## gaseous RhH(chd), name: (1,3-cyclohexadiene)hydridorhodium
binary-encounter-Bethe (BEB) theory on G0W0 levels//ωB97X-D3(BJ) results
remark: not checked against measurements
total electron-impact ionization cross section at 50 eV: 23.0 Å²
total electron-impact ionization cross section at 70 eV: 24.0 Å²
total electron-impact ionization cross section at 100 eV: 23.2 Å²
total electron-impact ionization cross section at 200 eV: 18.4 Å²
total electron-impact ionization cross section at 500 eV: 10.8 Å²
total electron-impact ionization cross section at 1000 eV: 6.54 Å²

## gaseous ReCl, name: rhenium monochloride
binary-encounter-Bethe (BEB) theory on G0W0 levels//ωB97X-D3(BJ) results
remark: not checked against measurements; a ground state's spin is unsure
total electron-impact ionization cross section at 50 eV: 10.4 Å²
total electron-impact ionization cross section at 70 eV: 10.5 Å²
total electron-impact ionization cross section at 100 eV: 9.85 Å²
total electron-impact ionization cross section at 200 eV: 7.53 Å²
total electron-impact ionization cross section at 500 eV: 4.31 Å²
total electron-impact ionization cross section at 1000 eV: 2.59 Å²

## gaseous YH(NEtMe)2, name: bis(ethylmethylamido)hydridoyttrium
binary-encounter-Bethe (BEB) theory on Hartree-Fock orbitals with an ωB97M-V threshold results
remark: not checked against measurements
total electron-impact ionization cross section at 50 eV: 24.4 Å²
total electron-impact ionization cross section at 70 eV: 25.8 Å²
total electron-impact ionization cross section at 100 eV: 25.1 Å²
total electron-impact ionization cross section at 200 eV: 19.8 Å²
total electron-impact ionization cross section at 500 eV: 11.6 Å²
total electron-impact ionization cross section at 1000 eV: 7.02 Å²

## gaseous SiMe, name: methylsilicon
binary-encounter-Bethe (BEB) theory on G0W0 levels//ωB97X-D3(BJ) results
remark: not checked against measurements
total electron-impact ionization cross section at 50 eV: 7.61 Å²
total electron-impact ionization cross section at 70 eV: 7.52 Å²
total electron-impact ionization cross section at 100 eV: 6.91 Å²
total electron-impact ionization cross section at 200 eV: 5.07 Å²
total electron-impact ionization cross section at 500 eV: 2.81 Å²
total electron-impact ionization cross section at 1000 eV: 1.66 Å²

## gaseous Sn(Me-amd)2, name: bis(N,N'-dimethylacetamidinato)tin
binary-encounter-Bethe (BEB) theory on G0W0 levels//ωB97X-D3(BJ) results
remark: not checked against measurements
total electron-impact ionization cross section at 50 eV: 35.9 Å²
total electron-impact ionization cross section at 70 eV: 37.5 Å²
total electron-impact ionization cross section at 100 eV: 36.1 Å²
total electron-impact ionization cross section at 200 eV: 28.2 Å²
total electron-impact ionization cross section at 500 eV: 16.4 Å²
total electron-impact ionization cross section at 1000 eV: 9.89 Å²

## gaseous Co(EtCp)2, name: bis(ethylcyclopentadienyl)cobalt
binary-encounter-Bethe (BEB) theory on G0W0 levels//ωB97X-D3(BJ) results
remark: not checked against measurements
total electron-impact ionization cross section at 50 eV: 38.3 Å²
total electron-impact ionization cross section at 70 eV: 40.6 Å²
total electron-impact ionization cross section at 100 eV: 39.7 Å²
total electron-impact ionization cross section at 200 eV: 32.1 Å²
total electron-impact ionization cross section at 500 eV: 19.3 Å²
total electron-impact ionization cross section at 1000 eV: 11.8 Å²

## gaseous Mo(OMe)4, name: tetramethoxomolybdenum
binary-encounter-Bethe (BEB) theory on G0W0 levels//ωB97X-D3(BJ) results
remark: not checked against measurements; a ground state's spin is unsure
total electron-impact ionization cross section at 50 eV: 24.0 Å²
total electron-impact ionization cross section at 70 eV: 25.8 Å²
total electron-impact ionization cross section at 100 eV: 25.5 Å²
total electron-impact ionization cross section at 200 eV: 20.9 Å²
total electron-impact ionization cross section at 500 eV: 12.5 Å²
total electron-impact ionization cross section at 1000 eV: 7.68 Å²

## gaseous Y(NH2)(NEtMe)2, name: amidobis(ethylmethylamido)yttrium
binary-encounter-Bethe (BEB) theory on Hartree-Fock orbitals with an ωB97M-V threshold results
remark: not checked against measurements
total electron-impact ionization cross section at 50 eV: 26.4 Å²
total electron-impact ionization cross section at 70 eV: 28.1 Å²
total electron-impact ionization cross section at 100 eV: 27.4 Å²
total electron-impact ionization cross section at 200 eV: 21.8 Å²
total electron-impact ionization cross section at 500 eV: 12.8 Å²
total electron-impact ionization cross section at 1000 eV: 7.76 Å²

## gaseous OsMe, name: methylosmium
binary-encounter-Bethe (BEB) theory on G0W0 levels//ωB97X-D3(BJ) results
remark: not checked against measurements
total electron-impact ionization cross section at 50 eV: 11.2 Å²
total electron-impact ionization cross section at 70 eV: 11.3 Å²
total electron-impact ionization cross section at 100 eV: 10.7 Å²
total electron-impact ionization cross section at 200 eV: 8.23 Å²
total electron-impact ionization cross section at 500 eV: 4.75 Å²
total electron-impact ionization cross section at 1000 eV: 2.86 Å²

## gaseous W(NtBu)(NMe2), name: (tert-butylimido)(dimethylamido)tungsten
binary-encounter-Bethe (BEB) theory on G0W0 levels//ωB97X-D3(BJ) results
remark: not checked against measurements; a ground state's spin is unsure
total electron-impact ionization cross section at 50 eV: 28.6 Å²
total electron-impact ionization cross section at 70 eV: 29.8 Å²
total electron-impact ionization cross section at 100 eV: 28.7 Å²
total electron-impact ionization cross section at 200 eV: 22.4 Å²
total electron-impact ionization cross section at 500 eV: 13.0 Å²
total electron-impact ionization cross section at 1000 eV: 7.87 Å²

## gaseous Mn(iPr-amd)2, name: bis(N,N'-diisopropylacetamidinato)manganese
binary-encounter-Bethe (BEB) theory on G0W0 levels//ωB97X-D3(BJ) results
remark: not checked against measurements
total electron-impact ionization cross section at 50 eV: 56.7 Å²
total electron-impact ionization cross section at 70 eV: 60.0 Å²
total electron-impact ionization cross section at 100 eV: 58.5 Å²
total electron-impact ionization cross section at 200 eV: 46.7 Å²
total electron-impact ionization cross section at 500 eV: 27.6 Å²
total electron-impact ionization cross section at 1000 eV: 16.8 Å²

## gaseous Si(OMe)2(OEt), name: ethoxodimethoxosilicon
binary-encounter-Bethe (BEB) theory on G0W0 levels//ωB97X-D3(BJ) results
remark: not checked against measurements
total electron-impact ionization cross section at 50 eV: 18.6 Å²
total electron-impact ionization cross section at 70 eV: 20.0 Å²
total electron-impact ionization cross section at 100 eV: 19.8 Å²
total electron-impact ionization cross section at 200 eV: 16.1 Å²
total electron-impact ionization cross section at 500 eV: 9.60 Å²
total electron-impact ionization cross section at 1000 eV: 5.85 Å²

## gaseous TeH(hmds), name: (bis(trimethylsilyl)amido)hydridotellurium
binary-encounter-Bethe (BEB) theory on G0W0 levels//ωB97X-D3(BJ) results
remark: not checked against measurements
total electron-impact ionization cross section at 50 eV: 33.7 Å²
total electron-impact ionization cross section at 70 eV: 34.6 Å²
total electron-impact ionization cross section at 100 eV: 32.8 Å²
total electron-impact ionization cross section at 200 eV: 25.0 Å²
total electron-impact ionization cross section at 500 eV: 14.2 Å²
total electron-impact ionization cross section at 1000 eV: 8.49 Å²

## gaseous LuMe, name: methyllutetium
binary-encounter-Bethe (BEB) theory on G0W0 levels//ωB97X-D3(BJ) results
remark: not checked against measurements
total electron-impact ionization cross section at 50 eV: 9.23 Å²
total electron-impact ionization cross section at 70 eV: 9.35 Å²
total electron-impact ionization cross section at 100 eV: 8.92 Å²
total electron-impact ionization cross section at 200 eV: 7.16 Å²
total electron-impact ionization cross section at 500 eV: 4.59 Å²
total electron-impact ionization cross section at 1000 eV: 3.04 Å²

## gaseous TaMeCl3, name: trichloro(methyl)tantalum
binary-encounter-Bethe (BEB) theory on G0W0 levels//ωB97X-D3(BJ) results
remark: not checked against measurements
total electron-impact ionization cross section at 50 eV: 17.8 Å²
total electron-impact ionization cross section at 70 eV: 18.4 Å²
total electron-impact ionization cross section at 100 eV: 17.6 Å²
total electron-impact ionization cross section at 200 eV: 13.6 Å²
total electron-impact ionization cross section at 500 eV: 7.81 Å²
total electron-impact ionization cross section at 1000 eV: 4.69 Å²

## gaseous Ir(NMe2)3, name: tris(dimethylamido)iridium
binary-encounter-Bethe (BEB) theory on G0W0 levels//ωB97X-D3(BJ) results
remark: not checked against measurements
total electron-impact ionization cross section at 50 eV: 34.7 Å²
total electron-impact ionization cross section at 70 eV: 36.1 Å²
total electron-impact ionization cross section at 100 eV: 34.8 Å²
total electron-impact ionization cross section at 200 eV: 27.3 Å²
total electron-impact ionization cross section at 500 eV: 15.9 Å²
total electron-impact ionization cross section at 1000 eV: 9.63 Å²

## gaseous Ta(NMe2), name: (dimethylamido)tantalum
binary-encounter-Bethe (BEB) theory on G0W0 levels//ωB97X-D3(BJ) results
remark: not checked against measurements
total electron-impact ionization cross section at 50 eV: 16.2 Å²
total electron-impact ionization cross section at 70 eV: 16.3 Å²
total electron-impact ionization cross section at 100 eV: 15.3 Å²
total electron-impact ionization cross section at 200 eV: 11.7 Å²
total electron-impact ionization cross section at 500 eV: 6.67 Å²
total electron-impact ionization cross section at 1000 eV: 4.00 Å²

## gaseous Mo(CO)4(SMe2), name: tetracarbonyl(dimethyl sulfide)molybdenum
binary-encounter-Bethe (BEB) theory on G0W0 levels//ωB97X-D3(BJ) results
remark: not checked against measurements
total electron-impact ionization cross section at 50 eV: 27.1 Å²
total electron-impact ionization cross section at 70 eV: 29.0 Å²
total electron-impact ionization cross section at 100 eV: 28.5 Å²
total electron-impact ionization cross section at 200 eV: 23.1 Å²
total electron-impact ionization cross section at 500 eV: 13.8 Å²
total electron-impact ionization cross section at 1000 eV: 8.46 Å²

## gaseous Ir(EtCp)(cod), name: (1,5-cyclooctadiene)(ethylcyclopentadienyl)iridium
binary-encounter-Bethe (BEB) theory on G0W0 levels//ωB97X-D3(BJ) results
remark: not checked against measurements
total electron-impact ionization cross section at 50 eV: 47.4 Å²
total electron-impact ionization cross section at 70 eV: 49.2 Å²
total electron-impact ionization cross section at 100 eV: 47.3 Å²
total electron-impact ionization cross section at 200 eV: 36.9 Å²
total electron-impact ionization cross section at 500 eV: 21.4 Å²
total electron-impact ionization cross section at 1000 eV: 12.9 Å²

## gaseous Rh(C5Me5), name: (pentamethylcyclopentadienyl)rhodium
binary-encounter-Bethe (BEB) theory on G0W0 levels//ωB97X-D3(BJ) results
remark: not checked against measurements
total electron-impact ionization cross section at 50 eV: 35.8 Å²
total electron-impact ionization cross section at 70 eV: 37.1 Å²
total electron-impact ionization cross section at 100 eV: 35.7 Å²
total electron-impact ionization cross section at 200 eV: 28.0 Å²
total electron-impact ionization cross section at 500 eV: 16.3 Å²
total electron-impact ionization cross section at 1000 eV: 9.86 Å²

## gaseous TeMe(NEt2), name: (diethylamido)(methyl)tellurium
binary-encounter-Bethe (BEB) theory on G0W0 levels//ωB97X-D3(BJ) results
remark: not checked against measurements
total electron-impact ionization cross section at 50 eV: 22.9 Å²
total electron-impact ionization cross section at 70 eV: 23.6 Å²
total electron-impact ionization cross section at 100 eV: 22.4 Å²
total electron-impact ionization cross section at 200 eV: 17.2 Å²
total electron-impact ionization cross section at 500 eV: 9.86 Å²
total electron-impact ionization cross section at 1000 eV: 5.92 Å²

## gaseous InMe2(NMe2), name: (dimethylamido)dimethylindium
binary-encounter-Bethe (BEB) theory on G0W0 levels//ωB97X-D3(BJ) results
remark: not checked against measurements
total electron-impact ionization cross section at 50 eV: 19.2 Å²
total electron-impact ionization cross section at 70 eV: 20.3 Å²
total electron-impact ionization cross section at 100 eV: 19.7 Å²
total electron-impact ionization cross section at 200 eV: 15.7 Å²
total electron-impact ionization cross section at 500 eV: 9.31 Å²
total electron-impact ionization cross section at 1000 eV: 5.68 Å²

## gaseous Mo(PhEt)2, name: bis(ethylbenzene)molybdenum
binary-encounter-Bethe (BEB) theory on G0W0 levels//ωB97X-D3(BJ) results
remark: not checked against measurements
total electron-impact ionization cross section at 50 eV: 50.2 Å²
total electron-impact ionization cross section at 70 eV: 51.7 Å²
total electron-impact ionization cross section at 100 eV: 49.3 Å²
total electron-impact ionization cross section at 200 eV: 38.2 Å²
total electron-impact ionization cross section at 500 eV: 22.0 Å²
total electron-impact ionization cross section at 1000 eV: 13.3 Å²

## gaseous ZrCl2(OEt), name: dichloro(ethoxo)zirconium
binary-encounter-Bethe (BEB) theory on G0W0 levels//ωB97X-D3(BJ) results
remark: not checked against measurements
total electron-impact ionization cross section at 50 eV: 18.1 Å²
total electron-impact ionization cross section at 70 eV: 19.1 Å²
total electron-impact ionization cross section at 100 eV: 18.5 Å²
total electron-impact ionization cross section at 200 eV: 14.5 Å²
total electron-impact ionization cross section at 500 eV: 8.49 Å²
total electron-impact ionization cross section at 1000 eV: 5.13 Å²